Simulation summary

| formula | symmetry | theory | remark | energy of mixing from LaAlO3 and YAlO3 in the Pm-3m structure [meV/atom] |
|---|---|---|---|---|
| La3YAl4O12 | Im-3m | MACE-MPA-0+D3(BJ) (machine-learned potential) | doubtful: the cell and its end members may not have kept one structure | 2.422 |